Simulation summary

1. ordered AlSb0.75As0.25 (space group P-43m, #215), chromium atom occupying an aluminum lattice site (Cr_Al), an ordered alloy: DFT-HSE06 d_NN(Cr–As) at q = 0 2.51 Å, displacement of Cr from the lattice site in charge state 0 0.20 Å, d_NN(Cr–As) at q = -1 2.54 Å, displacement of Cr from the lattice site in charge state -1 0.17 Å